According to r2SCAN, Y4Ni3Ag (space group Pmm2) has a formation enthalpy of -0.33 eV per atom. According to r2SCAN, silver bismuth ruthenium oxide (AgBi2RuO6) (space group R3) has an average Bader volume of Ag of 17.6 Å^3, an average Bader volume of Bi of 18.2 Å^3, an average Bader volume of Ru of 10.3 Å^3 and an average Bader volume of O of 12.6 Å^3. At the r2SCAN level, Zr4SnSiC2 (space group P-6m2) shows an average Bader volume of Zr of 13.7 Å^3, an average Bader volume of Sn of 28.6 Å^3, an average Bader volume of Si of 24.0 Å^3 and an average Bader volume of C of 14.8 Å^3. At the r2SCAN level, Sc4SnC2Te (space group P-6m2) shows a color coordinate L* of 74, a redness (a*) of 3, a yellowness (b*) of 12 and a colour coordinate C* (CIELAB) of 12. According to r2SCAN, BiCuIO6 (space group C2/c) has a magnetic moment of 0.00 μB per atom. At the r2SCAN level, CaMg2Cu intermetallic (space group Cmcm) shows an average Bader volume of Ca of 16.3 Å^3, an average Bader volume of Mg of 15.7 Å^3 and an average Bader volume of Cu of 43.8 Å^3. According to r2SCAN, YbPdAl intermetallic (space group Pnma) has a 3p orbital population per Al atom (occupied states) of 2.0 and an occupied Al 3p band centre relative to EF of -2.73 eV. According to r2SCAN, WMoO6 (space group P21/c) has a hole effective mass along b of 3.1 m_0, an a-axis hole mass mh,a of 3.5 m_0 and a hole effective mass mh* normal to the (001) plane of 6.7 m_0.